First-principles data

Compound; Space group; System; Method; V/N [Å3/atom]
BeZn5Te6; P3m1; -; DFT (PBEsol); 26.9
barium strontium zinc fluoride (BaSrZnF6); Imm2, No. 44; -; r2SCAN meta-GGA; 15.3
Y2CuGa intermetallic; Fm-3m, No. 225; -; DFT-LDA; 20.5
In2Al2NP3; Pmm2, No. 25; +3% uniaxial deformation along [010]; HSE06 hybrid DFT; 20.1